compound & system & functional & remark & result \\
\hline
reaction Co(CH3C(CH2)CH3)(tmeda)Cl* → Co(tmeda)Cl* + CH3C(CH2)CH3* on Al/Co-terminated CoAl(110) & tmeda: tetramethylethylenediamine & optB88-vdW//rev-vdW-DF2 & this method puts whole depositions too far uphill; a bond is so stretched that an adsorbate may be little more than its pieces & reaction energy at infinite separation of the adsorbed species -1.14 eV \\
a-SiO₂ with F at an areal density of 4.1 × 10¹⁴ cm⁻² & etch step (*O)SiF3 + HF(g) + NH3(g) → *OH + NH3(g) + SiF4(g) (HF breaking the last Si-O back bond, with NH3 as the proton's relay; once the site has reacted with 1 HF), Si site with initial Si-F bond lengths of 1.56, 1.57 and 1.57 Å and Si-O of 1.61 Å, cleavage of the 1.61 Å bond, 1.45 nm² surface cell & HSE06-D3(BJ)//r²SCAN+rVV10 & not checked against measurements; one patch of a glass that a learned potential made; one site of one small amorphous model; the surface is metastable, as it has a lower form & reaction energy ΔE_r (free reactants → free products) -0.18 eV; ΔE_rxn (separated reactants → separated products, best site found) -0.23 eV; reaction energy from separated reactants to adsorbed products -1.27 eV; energy change on desorption of both gaseous product molecules 1.09 eV \\